DFT-HSE06 predicts that Li5OCl3 (P6_3/mcm) has a theoretical band gap E_g of 5.46 eV.
DFT-PBE gives ordered Cs0.75Na0.25Sn (C2/c) a theoretical band gap E_g of 0.75 eV.